SnZrS4, two-dimensional structure | LDA | CBM depth below vacuum: 6.6 eV
Al5Cu3Pt2 (space group P4/mmm, #123), -1.5% biaxial strain in the (001) plane | EAM (force field) (remark: doubtful: it relaxed to a cell whose proportions differ from the given one's by over 8%) | E_strain: 2.042 meV/atom | mean biaxial stress (tension positive): -1.372 GPa
Rb2GeSe3 (space group C2/m, #12), +3% biaxial strain in the (001) plane, other dimensions held | PBEsol | computed smallest valence-to-conduction band gap at the same k-point: 1.588 eV
Au2NiSn3 (space group R-3c) | LDA | N(E) within ~0.4 eV of EF: 0.420 states/eV per atom
Al7Co3Ti6 (space group Pmm2, #25), at 10 GPa | PBE | first-shell Al bond distance (max.): 2.863 Å | ΔV/V: -6.632 %
HfZrO4 (space group C2/m), +0.5% biaxial strain in the (010) plane | PBEsol | computed bandgap: 3.3 eV
Zr2CN (space group P4/mmm, #123), +1.5% uniaxial strain along [001] | PBEsol (remark: without LO-TO splitting) | highest optical phonon frequency at Γ: 526 cm-1
GaAl2Sb3 (space group I-4m2) | PBEsol | unit-cell parameter a: 4.355 Å | c: 18.40 Å | volumetric mass density: 4.652 g/cm3 | average nearest-neighbour interatomic distance: 2.661 Å | shortest Al–X distance (X in the first shell): 2.667 Å | first-shell Al bond distance (max.): 2.669 Å
Sc3InN4 (space group R-3m) | PBE | computed smallest valence-to-conduction band gap at the same k-point: 1.656 eV
CsCl-type caesium hydride, +1.5% shear strain between [110] and [001] | revPBE | reciprocal of the direction-averaged inverse hole effective mass: 0.538 m_0
ordered Ga0.5Sc0.5N (space group P4/mmm, #123) | PBEsol (remark: without LO-TO splitting) | highest optical phonon frequency at Γ: 554 cm-1
HfTa2C2Si (space group P-3m1), at 5 GPa | MACE-MPA-0 (machine-learned potential) | volume: 13 Å³ per atom
cubic thallium monobromide (space group Pm-3m, #221) | PBEsol (remark: without LO-TO splitting) | highest optical phonon frequency at Γ: 40 cm-1 [measured: zone-centre TO phonon = 43 cm⁻¹ (infrared reflectivity oscillator fit)]
In2Al3P2As3 (space group Cm), +2.4% uniaxial strain along [001] | PBE | computed smallest valence-to-conduction band gap at the same k-point: 0.900 eV
HfRh3 (space group Pm-3m), -2.4% biaxial strain in the (001) plane | PBEsol | N(E) within ~0.2 eV of EF: 0.883 states/eV per atom | average Fermi velocity: 4.385 10⁵ m/s | E_strain: 20.69 meV/atom | mean biaxial stress (tension positive): -9.616 GPa
ordered Ga0.5Al0.5N (space group P3m1, #156) | MACE-MPA-0 (machine-learned potential) (remark: without LO-TO splitting) | highest optical phonon frequency at Γ: 698 cm-1